Computed values

crystal	symmetry	system	method	result
ZrN	No. 225	in biaxial tension in (110), equal strains in the plane, free along its normal	r2SCAN	mean in-plane true stress (at 0.8% biaxial strain) 3.91 GPa; mean in-plane true stress (at 2% biaxial strain) 9.34 GPa; mean in-plane true stress (at 4% biaxial strain) 17.8 GPa; mean in-plane true stress (at 6% biaxial strain) 25.3 GPa; mean in-plane true stress (at 8% biaxial strain) 31.5 GPa
CdTe	No. 216	in biaxial tension in (110), equal strains in the plane, free along its normal	PBEsol	mean in-plane true stress (at 0.8% biaxial strain) 0.53 GPa; mean in-plane true stress (at 2% biaxial strain) 1.31 GPa; mean in-plane true stress (at 4% biaxial strain) 2.58 GPa; mean in-plane true stress (at 6% biaxial strain) 3.73 GPa; mean in-plane true stress (at 8% biaxial strain) 4.74 GPa; mean in-plane true stress (at 10% biaxial strain) 5.56 GPa